{"compound": "Pt8YLa3", "space_group": "Cm, monoclinic", "system": "calcium-for-lanthanum substitution (next to 4 La and 12 Pt), sublattice concentration 1/9", "method": "DFT-PBEsol", "energy of substitution [eV]": 0.30}